Simulation summary

bare copper(111) versus amorphous HfO$_{2}$, OH coverage 6.7 nm⁻², initial uptake of (cyclopentadienyl)tris(dimethylamido)hafnium after the inhibitor methanesulfonic acid (100 Pa; a full layer wherever it stays), precursor gas at 10 Pa
functional: transition-state theory on r2SCAN+rVV10 (no better than guessing on published processes)
remark: this method missed its lab check on sticking probabilities; first steps on ideal surfaces, not a film's selectivity; one patch of a glass that a learned potential made; this approach missed its lab check on selectivity; uptake on Cu(111) is rough; uptake on HfO2 is rough
log10[uptake rate on Cu(111) / uptake rate on HfO$_{2}$] at 150 °C: 8.5
log10[uptake rate on Cu(111) / uptake rate on HfO$_{2}$] at 250 °C: 7.8

gaseous Co(tBu-dad)2, tBu-dad: 1,4-di-tert-butyl-1,4-diazabutadiene
functional: ωB97M-V//PBE0-D3(BJ)
remark: spin-contaminated
ground-spin-state multiplicity: 2

polar orthorhombic (Pca21) ZrO2 with Ce on 6.25% of the cation sites, (111) film at -1% biaxial strain, one quasi-random Zr30Ce2O64 cell, single domain, axis 1 the long one and 3 along the polarization as counted from fluorite
functional: DFT (LDA)
remark: not checked against measurements
stiffness coefficient C44: 85 GPa
stiffness coefficient C55: 91 GPa
stiffness coefficient C66: 127 GPa

isolated neutral Li–Au atom pair, b = 0 trajectory on the lowest electronic state found, as a function of relative translational energy
functional: scalar-relativistic LDA
remark: not checked against measurements
distance of closest approach at 1000 eV: 0.3579 angstrom
distance of closest approach at 3000 eV: 0.2239 angstrom